Computed values

Compound & Space group & Case & Method & Remark & Result \\
\hline
W (110), bare & - & reaction Hf(NMe2)4 → C8H23HfN4* + H* (by C-H scission; Hf(NMe2)4 = tetrakis(dimethylamido)hafnium) at a full inhibitor layer of CF3COOH (bound by CF3COOH → C2OF3* + O* + ½ H2; 3.4 per nm²), less one molecule per cell,, A = 1.48 nm² per cell & rev-vdW-DF2//r2SCAN+rVV10 & not checked against measurements & apparent barrier (transition state vs. separated reactants) -1.03 eV; inhibitor-induced shift in transition-state energy (inhibited minus uninhibited surface, each at its best site) 2.01 eV \\
decomposition of adsorbed SiH$_{4}$ to adsorbed SiH$_{3}$ and adsorbed H on the silicon-terminated (10$\bar{1}$1) face of hexagonal MoSi$_{2}$ & - & - & optB88-vdW//rev-vdW-DF2 & not checked against measurements & Δ$_{r}$E for separately adsorbed species -0.86 eV \\
amorphous SiO$_{2}$ with 4.1 OH/nm² & - & H2O adsorbed on a full inhibitor layer of ethanol (bound by EtOH + OH* → C2H5O* + H2O; 3.4 per nm²), A = 1.45 nm² per cell & r2SCAN+rVV10 & this method missed its lab check on layers' densities and losses; one patch of a glass that a learned potential made; the slab has a lower form & molecular adsorption energy (negative if bound) -0.62 eV \\
chlorine interstitial in low-density a-InGaZnO$_{4}$ with a density of 4.75 g cm⁻³ & - & Fermi level at the conduction band edge, relative to ½Cl$_{2}$ & HSE06 & a learned potential made the glass; not checked against measurements & standard deviation of the formation energy over sites, charge state -1 0.41 eV \\
HfO$_{2}$ with an amorphous structure & - & reaction Hf-O + H2 → Hf-H + H-O of one molecule with one Hf-O bond, for a single typical 2 Å bond, target Hf 5-fold coordinated by O, leaving O 4-fold by Hf at 102°, 108° and 123° to the bond & rev-vdW-DF2 on r2SCAN+rVV10 geometries & barely checked against measurements; a learned potential made the glass; other bonds change too; probably about 0.2 eV too low, to judge by coupled cluster on molecules; the search is unsure in glasses with a metal; includes the molecule's move from another atom, where it may react more easily; the attacked bond doesn't fully break; a higher saddle may lie on the way & activation barrier ΔE‡ referenced to the molecule's most stable precursor state at the bond 0.73 eV \\
(Ca, Ta)-codoped w-AlN with Ca on 8.33% and Ta on 4.17% of cation sites & - & zero external stress, single Al$_{42}$Ca$_{4}$Ta$_{2}$N$_{48}$ SQS cell, lowest-lying free (unconstrained) switching path found, 48-f.u. cell & LDA & not checked against measurements & barrier height for polarization switching 70.3 meV per formula unit \\
polar orthorhombic (Pca21) HfO2 with La on 3.12% of the cation sites, Sc on 3.12% of the cation sites and compensating vacancies on 1.56% of the O sites & - & stress-free, one quasi-random Hf30LaScO63 cell, uniform polarization reversal through the tetragonal structure & r2SCAN+rVV10 & the tetragonal structure is distorted & mean distance moved by the anions relative to the cations 0.537 Å; path-averaged effective charge of an anion -1.94 e \\
TiHNF(ads) → TiHN(ads) + F(ads) on TiN(100) with mixed N/Ti termination & - & - & rev-vdW-DF2 & this method missed its lab check & activation energy (E$_{a}$) relative to the adsorbed reactant state 1.91 eV \\
HfSi & Pnma & 0.2 at.% excess Si & RPBE + dilute-defect thermodynamics & the same calculation in r2SCAN missed its lab check on diffusion in compounds & effective activation energy for Si vacancy-mediated diffusion along the a axis at 300 °C (formation + migration) 6.70 eV; apparent a-axis diffusion activation energy at 300 °C, Hf antisite–vacancy complex mechanism, formation plus migration 13.18 eV; Q$_{eff}$ (E$_{f}$ + E$_{m}$) for diffusion via Si interstitials, ∥ a, 300 °C 3.95 eV \\
free-standing θ-Al$_{2}$O$_{3}$(001) slab (C2/m) with 4 cation layers & - & clean slab, indexed to a 11.8 × 2.9 × 5.6 Å bulk cell & r2SCAN on r2SCAN+rVV10 geometries & not checked against measurements & energy of the crystal that it was cut from relative to the bulk α (corundum, R-3c) phase 54.6 meV per cation \\
2H-WS$_{2}$ (P63/mmc) substitutionally doped with arsenic to 7.7×10²⁰ cm⁻³ (2.08% of the sulfur sites) & - & layered crystal in bulk form, neutral dopant superlattice, r2SCAN+rVV10 cell parameters of the undoped host, SOC excluded & LAK on r2SCAN+rVV10 geometries & not checked against measurements & number of free holes contributed by each dopant atom 1 \\
Ta$_{4}$N$_{5}$ & I4/m & - & rev-vdW-DF2 & - & V/N 11.2 Å³/atom \\
gas-phase electron-impact dissociative ionization e + BH$_{2}$(PH$_{3}$) → BH(PH$_{3}$)⁺ + H + 2e & - & - & CCSD(T)//ωB97X-D3(BJ) & not checked against measurements & thermochemical reaction threshold ΔE(0 K) 11.18 eV \\
protonolysis reaction Al(CH$_{3}$)$_{3}$ + CH$_{3}$CH(CH$_{3}$)OH → Al(CH$_{3}$CH(CH$_{3}$)O)(CH$_{3}$)$_{2}$ + CH$_{4}$ in the gas phase & - & - & ωB97X-D3(BJ) & - & reaction entropy change ΔS at 298 K and a pressure of 1 bar -24.2 J/(mol K); zero-point energy correction to the reaction enthalpy 1.0 kJ mol⁻¹ \\
clean (111)-oriented platinum surface & - & one impact of a neutral 6.8 eV Xe atom, incidence angle 30° from the surface normal, impact parameters 0.97 and 1.60 Å to two top-layer Pt atoms, slab at 0 K & r2SCAN molecular dynamics & one trajectory, not a mean & maximum penetration depth of Xe below the topmost surface atom (negative if above it) -1.89 Å; shortest distance reached between the projectile and any platinum atom 2.09 Å; max. recoil energy (target Pt atoms) 2.62 eV \\
pristine NiAl(110) & - & Sn atom (bonded to Ni of the surface) of intact adsorbed SnCl4, surface coverage 1.08 nm⁻² & PBEsol ΔSCF on r2SCAN+rVV10 geometries & its lab check passed, but had no case like this; partly dissociated, with a bond stretched by over 18%; its calibration, in a metal, may not carry over; at best metastable, as a reacted form is lower & Sn 3d5/2 BE (vs. E$_{F}$, one-point calibration to experiment) 485.56 eV \\